First-principles data

Interstitial Cr in zinc-blende AlP [F-43m] was studied in DD-RSH-CAM (remark: a lower state may be missing; less sure for a partly filled d or f shell; this method missed its lab check), where its (2+/+) double donor level above the valence band equals 0.38 eV and its (2+/+) double donor level below the conduction band equals 2.11 eV.